First-principles data

We ran DFT-r2SCAN on a substitutional La impurity at the Ba site in BaOsF6 (barium osmium fluoride) [R-3m] (substituted fraction x = 1/4) and found that its lattice constant a is 7.410 Å, its lattice constant c is 7.172 Å, its mean distance from the doped site to its 12 nearest neighbours is 2.635 Å and its change in volume per atom is -3.828 %.
When the (100) face of ZrTaC2 (zirconium tantalum carbide) [P4/nmm] (6.4-Å-thick slab) is calculated with r2SCAN+SOC, the computed band gap is 0.00 eV.
When ordered Ba0.5Sr0.25Ca0.25 [P4/mmm] is calculated with DFT-r2SCAN, the density of states within about 0.4 eV of the Fermi level is 1.508 states/eV per atom.
When a substitutional Ca impurity at the Mg site (10-fold site) in BaMg8Al4 intermetallic [I4/mmm] (substituted fraction x = 1/32) is calculated with r2SCAN+SOC, the density of states within about 0.4 eV of the Fermi level is 0.383 states/eV per atom.
When Cs2ScCoBr6 [P-3m1] is calculated with AM05, the largest spin moment on one atom is 1.896 μB.
We ran DFT-r2SCAN on La6GeTe5 [C2/m] and found that its lattice constant a is 7.920 Å, its lattice constant b is 13.72 Å and its lattice constant c is 7.931 Å.
We ran DFT-PBEsol on a substitutional W impurity at the Sr site in rock-salt OSr [Fm-3m] (substituted fraction x = 1/16) and found that its computed widest gap near the Fermi level is 2.427 eV and its computed gap between filled and empty levels is 0.000 eV. As measured, undoped OSr (NaCl type, Fm-3m) has a band gap of 6.0 eV (approximate).
We ran r2SCAN+D3(BJ)-ATM+SOC on a substitutional W impurity at the Ta site in Zr3Ta2C5 (zirconium tantalum carbide) [C2/m] (substituted fraction x = 1/6) (remark: doubtful: it includes the strain energy of another functional's geometry) and found that its substitution energy is 1.86 eV.
When a neutral vacancy on the Se sublattice (6-fold site) in Ba3MgLa3Se8 (barium magnesium lanthanum selenide) [R-3m] (simulation box of 30 atoms) is calculated with DFT-PBEsol, the density of states within about 0.4 eV of the Fermi level is 0.349 states/eV per atom.
We ran rev-vdW-DF2 on a substitutional La impurity at the Y site in YAlGe (yttrium aluminum germanide) [I4/mmm] (substituted fraction x = 1/10) and found that its density of states within about 0.4 eV of the Fermi level is 0.438 states/eV per atom.
When a (001) surface slab of Ir2Rh intermetallic (~11 Å thick) is calculated with DFT-PBEsol, the work function is 5.43 eV.
When Hf6NiSe2 (hafnium nickel selenide) [P-62m] is calculated with PET-OMat-S (machine-learned potential), the bulk modulus is 120 GPa.
When the (10-10) face of Hf6PdGa2 intermetallic [P-62m] (6.7-Å-thick slab) is calculated with DFT (LDA), the density of states within about 0.2 eV of the Fermi level is 1.268 states/eV per atom.
We ran DFT-r2SCAN on a neutral vacancy on the Ag sublattice (site 1 of 2) in RhPd12Ag3 intermetallic [P4/mmm] (simulation box of 32 atoms) and found that its mean outward shift of the defect site's first shell of neighbours is -0.054 Å and its largest shift of a host atom is 0.085 Å.
We ran DFT-PBEsol on a neutral C interstitial defect in NdFe4P12 (neodymium iron phosphide) [Im-3] (simulation box of 34 atoms) and found that its largest shift of a host atom is 0.170 Å.
We ran DFT-r2SCAN on the (100) surface of Ag2GaBO4 [I-4] (12.1 Å film) and found that its ionization potential is 5.66 eV.
We ran PBEsol+DMFT on a 2D slab of VSe5 (vanadium selenide) [Cmcm] (N = 2 layers) and found that its largest lasting moment of a d shell in the paramagnet is 1.236 μB and its largest instantaneous moment of a d shell is 1.982 μB.
When the (110) face of CHfN2Zr2 [I4/mmm] (11.4-Å-thick slab) is calculated with DFT (LDA) (remark: doubtful: it includes the strain energy of another functional's geometry), the surface energy is 1.92 J/m².
We ran r2SCAN+rVV10 on a neutral Se vacancy (site 1 of 3) in W3VS5Se3 [Pm] (24-atom cell) and found that its density of states within about 0.4 eV of the Fermi level is 0.305 states/eV per atom.
We ran DFT-r2SCAN on a substitutional Ba impurity at the Sr site in SrYGa4 intermetallic [I-4m2] (substituted fraction x = 1/5) and found that its lattice constant a is 4.282 Å, its lattice constant c is 15.09 Å, its mean distance from the doped site to its 12 nearest neighbours is 3.356 Å and its change in volume per atom is 1.289 %.
We ran DFT-PBEsol on a substitutional Ga impurity at the In site (next to 4 Au and 2 Ni) in NiAu5In4 intermetallic [P-1] (substituted fraction x = 1/12) and found that its substitution energy is 0.04 eV.
We ran HSE12s+SOC on the (11-20) surface of LaPtPdIn [R3m] (4.6 Å film) and found that its work function is 3.81 eV.
When a 2D slab of S2Te [C2] (N = 4 layers) is calculated with DFT (LDA), the mean electron mass is 1.03 electron masses.
When PoSe3 [Im-3m] is calculated with DFT-PBEsol, the energy of formation is 0.07 eV per atom.
We ran DFT-r2SCAN on a (110) surface slab of RuPt3 intermetallic (≈10-Å-thick layer, film plane {100} in the underlying cubic frame, outermost Pt exchanged for Pd) and found that its density of states within about 0.2 eV of the Fermi level is 1.089 states/eV per atom, its spin polarisation near the Fermi level is 9.09 % and its largest spin moment on one atom is 1.602 μB.
When LaYAuZn [F-43m] is calculated with DFT-r2SCAN, the density of states within about 0.4 eV of the Fermi level is 0.793 states/eV per atom.
We ran HSEsol on the (110) face of Ta3Ni2 intermetallic [I4/mmm] (4.5-Å-thick slab) and found that its work function is 4.64 eV.
When Ge substituting for V in CsVCl6 [F-43m] (1 in 4) is calculated with DD-PBE0, the computed widest gap near the Fermi level is 1.637 eV, the net spin moment of the cell is 1 μB and the largest spin moment on one atom is 0.128 μB.
We ran DFT-PBEsol on the (10-10) face of La2Pd4InAl intermetallic [P-3m1] (7.8-Å-thick slab) and found that its work function is 3.44 eV.
We ran DFT-r2SCAN on Co3Zn [R-3m] and found that its volume is 11.4 Å³ per atom.
We ran DFT (LDA) on Cu5Al2Si (copper aluminum silicide) [I4/mmm] and found that its density of states within about 0.2 eV of the Fermi level is 0.274 states/eV per atom.
We ran DFT-HSE06 on a neutral Ni antisite on the B site (3-fold site) in CeNiB4 (cerium nickel boride) [I4/mmm] (24-atom host supercell, chemical potentials taken from the elemental phases) (remark: doubtful: it includes the strain energy of another functional's geometry) and found that its defect formation energy is 1.71 eV.